monoclinic Ta₃NbN₅ (#8)
functional: PBEsol
ΔH_f: -1.3 eV per atom

tetragonal Rh₃Cu₄ (#139)
functional: LDA
remark: doubtful: it includes the strain energy of another functional's geometry
ΔH_f: 0.1 eV per atom

monoclinic ordered BiPTe₀.₂₅S₀.₇₅ (#6)
functional: BEEF-vdW
remark: doubtful: it includes the strain energy of another functional's geometry
ΔH_f: 0.0 eV per atom

tetragonal YNbSi (#139)
functional: vdW-DF2
remark: doubtful: it includes the strain energy of another functional's geometry
ΔH_f: -0.5 eV per atom

trigonal ordered CdS₀.₅Se₀.₅ (#156)
functional: PBEsol
ΔH_f: -0.6 eV per atom

Ca4La3YIr4Zn4 (C2)
functional: r²SCAN+SOC
remark: doubtful: it includes the strain energy of another functional's geometry
ΔH_f: -0.5 eV per atom

rhombohedral RuRh₂Pd (#166)
functional: vdW-DF3-opt2
remark: doubtful: it includes the strain energy of another functional's geometry
ΔH_f: 0.0 eV per atom

orthorhombic LaCoIr (#74)
functional: vdW-DF-cx
ΔH_f: -0.4 eV per atom

tetragonal MgLa₂SiO₆ (#87)
functional: optPBE-vdW
remark: doubtful: it includes the strain energy of another functional's geometry
ΔH_f: -3.4 eV per atom

tetragonal Ti₂TaNi (#123)
functional: r²SCAN+rVV10
remark: doubtful: it includes the strain energy of another functional's geometry
ΔH_f: -0.2 eV per atom

Y2ScAg3S6 (P31m)
functional: HSE06
ΔH_f: -1.5 eV per atom

orthorhombic Pd₃Au₂Al (#65)
functional: HSE06
ΔH_f: -0.6 eV per atom

Zr2Ti2C3 (C2/m)
functional: MS-B86bl
remark: doubtful: it includes the strain energy of another functional's geometry
ΔH_f: -0.9 eV per atom

trigonal TiMo₂SiC₄ (#156)
functional: PBEsol
ΔH_f: 0.2 eV per atom

tetragonal BaFeRhP₂ (#119)
functional: SevenNet-0 (machine-learned potential)
ΔH_f: -0.9 eV per atom

monoclinic ordered Hf₀.₂₅Zr₀.₂₅Ti₀.₅Te₂ (#12)
functional: MS-B86bl
remark: doubtful: it includes the strain energy of another functional's geometry
ΔH_f: -0.8 eV per atom

tetragonal YPt₂Cu (#139)
functional: HSE06
remark: doubtful: it includes the strain energy of another functional's geometry
ΔH_f: -0.9 eV per atom

monoclinic PdAg₄Sn (#12)
functional: r²SCAN+SOC
remark: doubtful: it includes the strain energy of another functional's geometry
ΔH_f: -0.1 eV per atom

rhombohedral ordered SrPbSTe₀.₂₅Se₀.₇₅ (#160)
functional: WC
remark: doubtful: it includes the strain energy of another functional's geometry
ΔH_f: -1.4 eV per atom

monoclinic CdZn₅Te₆ (#8)
functional: PBEsol
ΔH_f: -0.4 eV per atom

rhombohedral TiW₃ (#166)
functional: HSE06
remark: doubtful: it includes the strain energy of another functional's geometry
ΔH_f: 0.0 eV per atom

trigonal Hf₂NiCu₃Al₂ (#156)
functional: r²SCAN+rVV10
remark: doubtful: it includes the strain energy of another functional's geometry
ΔH_f: -0.4 eV per atom

Y2Pt4InGa (P-3m1)
functional: LDA
ΔH_f: -1.0 eV per atom

HfTi2N2 (Immm)
functional: HSE06
remark: doubtful: it includes the strain energy of another functional's geometry
ΔH_f: -1.6 eV per atom